Computed values

r2SCAN meta-GGA run on ordered Na0.5Li0.5YS2 in Imma finished: formation energy from the elements = -2.12 eV atom⁻¹
r2SCAN+rVV10 run on CaRaBr4 in P2/c finished: shortest Ca–Br distance = 2.82 Å, shortest Ra–Br distance = 3.29 Å
r2SCAN meta-GGA run on CaTiIr2 in P4/mmm finished: mean ε2 over 800–2500 nm (interband only, no Drude term) = 22
r2SCAN meta-GGA run on Rh2Sr2Ge in C2/c finished: volume = 22.8 Å³ per atom
r2SCAN meta-GGA run on Y4MgPd5 in P4/mmm finished: small-sphere absorption in water over the 400–700 nm range = 32 μm²/μm³, small-sphere absorption in water over the 700–1350 nm range = 6.2 μm²/μm³
r2SCAN meta-GGA run on RuMn4V5 in P4/mmm finished: shortest V–Mn distance = 2.57 Å, shortest V–Ru distance = 2.60 Å
r2SCAN+rVV10 run on KAtCl4 in I4/mcm finished: volume = 31.6 Å³ per atom
r2SCAN meta-GGA run on Zn3PtSc4 in P4/mmm finished: average Bader charge of Sc = 1.51 e, average Bader charge of Pt = -1.95 e, average Bader charge of Zn = -1.36 e
r2SCAN meta-GGA run on Al4Au3Pu2Si2 in Cmmm finished: plasma frequency ωp = 2.29 eV, Fermi-surface rms average of vF = 2.43 ×10⁵ m/s, electrical resistivity times electron MFP = 27.0 ×10⁻¹⁶ Ω m², minimum plasma frequency = 1.49 eV, maximum Drude plasma frequency = 2.90 eV, product of bulk resistivity and mean free path (ρ0λ) along the optimal axis = 17.7 ×10⁻¹⁶ Ω m²
r2SCAN meta-GGA run on SnSc6As2Se3 in C2/m finished: shortest Sc–As distance = 2.69 Å, shortest Sc–Se distance = 2.73 Å, shortest Sc–Sn distance = 2.82 Å
r2SCAN meta-GGA run on ordered Ga0.25Al1.75O3 in R-3 finished: mean Bader basin volume V_Bader of Ga = 6.8 Å³, mean Bader basin volume V_Bader of Al = 3.2 Å³, mean Bader basin volume V_Bader of O = 12.0 Å³
r2SCAN meta-GGA run on Ga2Hf3Sb in Pbcm finished: mean Bader basin volume V_Bader of Hf = 15.8 Å³, mean Bader basin volume V_Bader of Ga = 19.7 Å³, mean Bader basin volume V_Bader of Sb = 27.8 Å³